DFT results

[PET-OMat-S (machine-learned potential)] Ag3Mn3VSe8 (R-3m): volume = 21 Å³/atom
[PET-OMat-S (machine-learned potential)] AlBiSe (Pnma): modulus of rigidity (Hill average) = 13.80 GPa, VRH-averaged elastic modulus E = 32.96 GPa, Hill-averaged Poisson ratio = 0.194, longitudinal sound speed in the polycrystalline material = 2.500 km s⁻¹, aggregate shear-wave velocity V_S = 1.540 km s⁻¹, Debye temperature from elastic constants = 162.9 K